r2SCAN+rVV10 with HSE06 band edges run on TiO2 (112) [I4_1/amd] deposited on La2Sn2O7 (100) finished: valence-band offset (TiO2 minus La2Sn2O7) = 1.14 eV, conduction-band offset (TiO2 minus La2Sn2O7) = 0.293 eV